* Zn$_{3}$PtBa$_{2}$Ge$_{4}$ (P$\bar{4}$m2): r²SCAN field gradient Vzz (Pt) 2.59 ×10²¹ V/m², field gradient's asymmetry (Pt) 0.00
* BaSb2B2O7 (R32), Sn on Sb's site, in the growth that favours it most: r2SCAN with HSE06 band edges formation energy with Fermi level at valence band top (charge +1) 1.06 eV